fragmentation of an isolated RuH₂(CO)₃ molecule into RuH₂(CO)₂⁻ and CO upon electron attachment
functional: B2GP-PLYP-D3(BJ)//ωB97X-D3(BJ)
remark: not checked against measurements
thermochemical threshold at 0 K: 0.14 eV